- Cs2La2PaSe6 in C2/m: r2SCAN+rVV10 other spins edge below the valence band top 1.82 eV, other spins edge above the conduction band bottom 0.08 eV
- Cs4Pa3UO12 in Im-3m: r²SCAN other spins edge below the valence band top 1.38 eV, other spins edge above the conduction band bottom 0.01 eV
- K2NaTiF6 in Immm: r2SCAN+U other spins edge below the valence band top 4.66 eV, other spins edge above the conduction band bottom 0.62 eV
- MgV2O2F6 in P1: r2SCAN+U other spins edge below the valence band top 2.13 eV, other spins edge above the conduction band bottom 0.86 eV
- CsTlNpBr6 in P-31c: r2SCAN+U other spins edge below the valence band top 0.15 eV, other spins edge above the conduction band bottom 0.84 eV
- Cs4EuSn3Se9 in R3: r2SCAN+rVV10 other spins edge below the valence band top 1.91 eV, other spins edge above the conduction band bottom 0.01 eV
- Rb2KPu3O12 in R-3m: r2SCAN+U other spins edge below the valence band top 0.08 eV, other spins edge above the conduction band bottom 0.09 eV
- MgCoMnF6 in P-31c: r2SCAN+U other spins edge below the valence band top 1.38 eV, other spins edge above the conduction band bottom 0.82 eV
- YbYGe2O7 in C2: r²SCAN other spins edge below the valence band top 0.48 eV, other spins edge above the conduction band bottom 3.11 eV
- CuFe2Ti3(PO4)6 in P1: r2SCAN+U other spins edge below the valence band top 0.28 eV, other spins edge above the conduction band bottom 0.40 eV
- MnPa2MoO8 in I-4m2: r2SCAN+U other spins edge below the valence band top 0.79 eV, other spins edge above the conduction band bottom 0.06 eV
- GdY3V4O16 in C222: r²SCAN other spins edge below the valence band top 0.00 eV, other spins edge above the conduction band bottom 0.03 eV
- NaTlUBr6 in P-31c: r2SCAN+U other spins edge below the valence band top 0.37 eV, other spins edge above the conduction band bottom 1.01 eV
- Ba3SrRhO6 in R-3c: r²SCAN other spins edge below the valence band top 0.16 eV, other spins edge above the conduction band bottom 2.10 eV
- NiP4O11 in P-1: r2SCAN+U other spins edge below the valence band top 0.17 eV, other spins edge above the conduction band bottom 0.85 eV
- Cs2Pu3O8(TeO3)2 in P-1: r2SCAN+U other spins edge below the valence band top 0.35 eV, other spins edge above the conduction band bottom 0.41 eV
- C18H20CuN6O14 in P-1: r2SCAN+rVV10 other spins edge below the valence band top 0.25 eV, other spins edge above the conduction band bottom 0.03 eV
- Co10Ge3O16 in R-3m: r2SCAN+U other spins edge below the valence band top 0.06 eV, other spins edge above the conduction band bottom 0.24 eV
- CrHP2O7·7H2O in P-1: r2SCAN+U+rVV10 other spins edge below the valence band top 0.65 eV, other spins edge above the conduction band bottom 0.56 eV
- Tl2AgCeCl6 in P21/c: r2SCAN+U other spins edge below the valence band top 0.94 eV, other spins edge above the conduction band bottom 0.82 eV
- K3CmBr6 in P21/c: r2SCAN+rVV10 other spins edge below the valence band top 0.36 eV, other spins edge above the conduction band bottom 1.17 eV
- CaBiCrO5 in P21/c: r2SCAN+U other spins edge below the valence band top 1.80 eV, other spins edge above the conduction band bottom 0.90 eV
- K4CeY3Te8 in R-3m: r2SCAN+rVV10 other spins edge below the valence band top 0.71 eV, other spins edge above the conduction band bottom 0.04 eV
- CrP4O12 in P21: r2SCAN+U other spins edge below the valence band top 0.23 eV, other spins edge above the conduction band bottom 2.22 eV
- Rb2NaMoF6 in Fm-3m: r2SCAN+U other spins edge below the valence band top 3.12 eV, other spins edge above the conduction band bottom 0.25 eV
- FeV(PO4)2 in P1: r2SCAN+U other spins edge below the valence band top 1.27 eV, other spins edge above the conduction band bottom 0.03 eV
- Ra2EuSbO6 in Fm-3m: r²SCAN other spins edge below the valence band top 0.50 eV, other spins edge above the conduction band bottom 3.67 eV
- Co2Ti3P6TeO24 in R3: r2SCAN+U other spins edge below the valence band top 1.76 eV, other spins edge above the conduction band bottom 0.18 eV
- Sr2US4 in Pbam: r2SCAN+rVV10 other spins edge below the valence band top 1.57 eV, other spins edge above the conduction band bottom 0.91 eV
- CsNpTe2 in P63/mmc: r2SCAN+rVV10 other spins edge below the valence band top 1.15 eV, other spins edge above the conduction band bottom 0.43 eV
- CsPuSiS4 in P-1: r2SCAN+rVV10 other spins edge below the valence band top 1.13 eV, other spins edge above the conduction band bottom 1.60 eV
- LiTlNpSe3 in Cmcm: r2SCAN+rVV10 other spins edge below the valence band top 0.18 eV, other spins edge above the conduction band bottom 1.00 eV